Calculated properties

Mg2Cr3VO8 (R-3m), temperature: 600; Boltzmann equation in r2SCAN+U; mean fractional linewidth ⟨Γ/ω⟩ at T = 600 K from the r2SCAN+U phonon Boltzmann equation: 1.40 %; proportion of κ_lat due to intermode phonon tunnelling at 600 K (Boltzmann transport, r²SCAN+U): 3.79 %
LaCr3O6 (Pnma), temperature: 600; Boltzmann equation in r2SCAN+U; mean fractional linewidth ⟨Γ/ω⟩ at T = 600 K from the r2SCAN+U phonon Boltzmann equation: 1.83 %; proportion of κ_lat due to intermode phonon tunnelling at 600 K (Boltzmann transport, r²SCAN+U): 18.72 %
MgVO3 (P-1), temperature: 600; Boltzmann equation in r2SCAN+U; mean fractional linewidth ⟨Γ/ω⟩ at T = 600 K from the r2SCAN+U phonon Boltzmann equation: 3.96 %; proportion of κ_lat due to intermode phonon tunnelling at 600 K (Boltzmann transport, r²SCAN+U): 14.75 %